| Compound | Case | Method | Remark | Adsorption energy of the intact molecule, negative when bound [eV] |
|---|---|---|---|---|
| amorphous SiO2 film surface with an areal OH density of 4.1/nm² | tricarbonyl(trimethylenemethane)ruthenium adsorbed on a full inhibitor layer of pivalic acid (bound by tBuCOOH + OH* → C5H9O2* + H2O; 2.8 per nm²), 1.45 nm² of surface per supercell | rev-vdW-DF2//r2SCAN+rVV10 | not checked against measurements; one patch of a glass that a learned potential made; the slab has a lower form | -0.56 |
| amorphous Si3N4 with 4.3 NH2 and 4.3 NH per nm² | bis(ethylcyclopentadienyl)ruthenium adsorbed on a full inhibitor layer of butyltrihydroxysilane (bound by Si(nBu)(OH)3 + NH2* → SiC4H11O3* + NH3; 3.4 per nm²), less one molecule per cell,, 1.16 nm² cell | rev-vdW-DF2//r2SCAN+rVV10 | not checked against measurements; one patch of a glass that a learned potential made; the reference layer relaxed to a lower form; the slab has a lower form | -1.20 |
| clean W(110) | H2O adsorbed on a full inhibitor layer of methanesulfonic acid (bound by MeSO3H → CH3SO3* + ½ H2; 6.1 per nm²), 1.48 nm² of surface per supercell | RPBE//r2SCAN+rVV10 | r2SCAN+rVV10 missed its lab check on layers' densities and losses; includes a rearrangement of the surface | -1.68 |